Within DFT (r2SCAN), a Zn atom (bonded to 4 O; 2.80 Å from the defect) at interstitial H (charge -1; as a hydroxyl; nearest metals Ga at 2.4 Å, Zn at 2.4 Å, Zn at 2.8 Å, Zn at 3.0 Å and Zn at 3.1 Å) in amorphous Ga-Zn-O with Ga:Zn = 1:5 (remark: such values missed their lab check; a learned potential made the glass; metals trap two of the electrons, and in HSE06 such forms are almost never as stable as charge +1; includes a lasting rearrangement of the glass) is found to have a quadrupole coupling C_Q of ⁶⁷Zn of 8.7 MHz and a field-gradient asymmetry η of 0.40.